DFT results

formula & symmetry & case & functional & remark & workfunction [eV] \\
\hline
orthorhombic BaSrCdPBi & Cmc21 & (010) facet, 17.0 Å thick layer & PBEsol & doubtful & 2.3 \\